compound & system & functional & remark & energy of the highest filled state with respect to the polar Pca2_1 phase's, with the anions as the alignment reference [eV] & anion-aligned conduction band edge, with the polar Pca21 phase's conduction band edge as zero [eV] \\
\hline
Sc/H co-substituted tetragonal Hf₀.₅Zr₀.₅O₂ of space group P42/nmc, with Sc on 3.12% of cation sites and H on 1.56% of anion sites & stress-free, one quasi-random Zr16Hf15ScO63H cell & HSE06 on r2SCAN+rVV10 geometries & not checked against measurements & 0.12 & 0.08 \\
non-polar orthorhombic (Pbcn) HfO2 with C on 3.12% of the anion sites and compensating vacancies on 3.12% of the O sites & stress-free, Hf32C2O60 cell & HSE06 on r2SCAN+rVV10 geometries & not checked against measurements & -2.20 & -0.32 \\
barium- and tantalum-codoped ZrO₂, space group Pbcn (No. 60), cation-site fractions 6.25% Ba and 12.5% Ta & stress-free, one quasi-random Zr26Ta4Ba2O64 cell & HSE06 on r2SCAN+rVV10 geometries & not checked against measurements & -0.54 & 0.10 \\
La-doped Pbcn HfO₂ with 6.25% of the cation sites substituted, charge-compensating vacancies on 1.56% of the O sites and additional uncompensated vacancies on 1.56% of the O sites & stress-free, one quasi-random Hf30La2O62 cell & HSE06 on r2SCAN+rVV10 geometries & not checked against measurements & -1.42 & -0.41 \\
antipolar Pbca phase of Hf₀.₅Zr₀.₅O₂ with 3.12% of the cations replaced by Al, another 3.12% by Gd and 1.56% of the O atoms removed for charge compensation & stress-free, one quasi-random Hf15Zr15AlGdO63 cell & HSE06 on r2SCAN+rVV10 geometries & not checked against measurements; 4f levels left out & -0.12 & 0.06 \\
monoclinic Hf₀.₅Zr₀.₅O₂ (P21/c) alloyed with Al and Mo at 12.5% and 6.25% of the metal sites, respectively & stress-free, one quasi-random Hf13Zr13Al4Mo2O64 cell & HSE06 on r2SCAN+rVV10 geometries & not checked against measurements & 0.05 & 0.17 \\
monoclinic Hf₀.₅Zr₀.₅O₂, space group P21/c, doped with potassium (6.25% of cation sites) and containing 4.69% compensating oxygen vacancies & stress-free, one quasi-random Hf15Zr15K2O61 cell & HSE06 on r2SCAN+rVV10 geometries & not checked against measurements; a more distorted form of the stress-free polar phase is lower & -0.04 & 0.09 \\
antipolar orthorhombic (Pbca) Hf0.5Zr0.5O2 with Ag on 6.25% of the cation sites and compensating vacancies on 4.69% of the O sites & stress-free, one quasi-random Hf15Zr15Ag2O61 cell & HSE06 on r2SCAN+rVV10 geometries & not checked against measurements & -0.15 & -0.08 \\